Task: estimate the r²SCAN+rVV10 result for rhombohedral AuIrTe₂ in R3̄m.
Answer: occupation n_5p per Te atom 4.1 and band center ε_5p − E_VBM of occupied Te states -4.00 eV

Q: What does r²SCAN give for tetragonal Ca₃ZrPd₄ in P4/mmm?
A: The occupation n_4d per Zr atom is 3.0, the centre of gravity of the occupied Zr 4d states with respect to the Fermi energy is -2.60 eV, the occupation n_4d per Pd atom is 9.5 and the centre of gravity of the occupied Pd 4d states with respect to the Fermi energy is -3.01 eV.

Q: What does r²SCAN give for monoclinic PbLuF₅ in C2/c?
A: The occupation n_6s per Pb atom is 1.9, the band center ε_6s − E_VBM of occupied Pb states is -4.02 eV, the occupation n_6p per Pb atom is 0.6, the band center ε_6p − E_VBM of occupied Pb states is -3.27 eV, the occupation n_5d per Lu atom is 1.0 and the band center ε_5d − E_VBM of occupied Lu states is -3.30 eV.

Q: What does r²SCAN+rVV10 give for triclinic C₃₂H₃₆Al₂Cl₂CrN₂S₂ in P1̄?
A: The occupation n_2p per N atom is 3.9, the band center ε_2p − E_VBM of occupied N states is -5.22 eV, the occupation n_1s per H atom is 0.7, the band center ε_1s − E_VBM of occupied H states is -5.55 eV, the occupation n_3d per Cr atom is 4.5 and the band center ε_3d − E_VBM of occupied Cr states is -1.18 eV.

Task: estimate the r²SCAN+U result for tetragonal Mn(VO)₂(PO₄)₂·4H₂O in I4/m.
Answer: occupation n_3p per P atom 1.0, band center ε_3p − E_VBM of occupied P states -6.39 eV, occupation n_2p per O atom 5.0 and band center ε_2p − E_VBM of occupied O states -4.33 eV

Q: What does r²SCAN+U give for monoclinic Rb₂Ni(SeO₄)₂·6H₂O in P2₁/c?
A: The occupation n_4p per Rb atom is 6.0, the band center ε_4p − E_VBM of occupied Rb states is -8.45 eV, the occupation n_3d per Ni atom is 8.2, the band center ε_3d − E_VBM of occupied Ni states is -1.74 eV, the occupation n_1s per H atom is 0.4 and the band center ε_1s − E_VBM of occupied H states is -6.95 eV.

Q: What does r²SCAN give for Ba2La2ZnW2O12 in R-3?
A: The occupation n_5p per Ba atom is 5.9, the band center ε_5p − E_VBM of occupied Ba states is -10.68 eV, the occupation n_5d per La atom is 1.1, the band center ε_5d − E_VBM of occupied La states is -2.53 eV, the occupation n_4f per La atom is 0.2 and the band center ε_4f − E_VBM of occupied La states is -1.55 eV.

Task: estimate the r²SCAN result for Ca2InSn5 in Pbam.
Answer: occupation n_5s per In atom 1.4, centre of gravity of the occupied In 5s states with respect to the Fermi energy -4.88 eV, occupation n_5p per In atom 2.0, centre of gravity of the occupied In 5p states with respect to the Fermi energy -3.26 eV, occupation n_5s per Sn atom 1.7 and centre of gravity of the occupied Sn 5s states with respect to the Fermi energy -6.78 eV

Q: What does r²SCAN give for hexagonal Y₃NiIn₂Ga₃ in P6̄2m?
A: The occupation n_4d per Y atom is 2.1, the centre of gravity of the occupied Y 4d states with respect to the Fermi energy is -2.19 eV, the occupation n_3d per Ni atom is 8.8, the centre of gravity of the occupied Ni 3d states with respect to the Fermi energy is -2.12 eV, the occupation n_5s per In atom is 1.0 and the centre of gravity of the occupied In 5s states with respect to the Fermi energy is -6.08 eV.

Task: estimate the r²SCAN result for rhombohedral Tl₂UTe₃O₁₂ in R3̄m.
Answer: occupation n_6s per Tl atom 1.9, centre of gravity of the occupied Tl 6s states with respect to the Fermi energy -5.42 eV, occupation n_6p per Tl atom 0.4, centre of gravity of the occupied Tl 6p states with respect to the Fermi energy -4.93 eV, occupation n_6d per U atom 1.5 and centre of gravity of the occupied U 6d states with respect to the Fermi energy -5.54 eV

Q: What does r²SCAN give for Ba2MgSi2O7 in C2/c?
A: The occupation n_5p per Ba atom is 5.9, the band center ε_5p − E_VBM of occupied Ba states is -10.10 eV, the occupation n_3p per Si atom is 0.9, the band center ε_3p − E_VBM of occupied Si states is -3.53 eV, the occupation n_2p per O atom is 5.3 and the band center ε_2p − E_VBM of occupied O states is -1.92 eV.

Q: What does r²SCAN give for tetragonal LaRhPtIn₂ in P4/nmm?
A: The occupation n_5d per Pt atom is 9.0, the centre of gravity of the occupied Pt 5d states with respect to the Fermi energy is -3.24 eV, the occupation n_5s per In atom is 1.1, the centre of gravity of the occupied In 5s states with respect to the Fermi energy is -6.00 eV, the occupation n_5p per In atom is 2.0 and the centre of gravity of the occupied In 5p states with respect to the Fermi energy is -2.87 eV.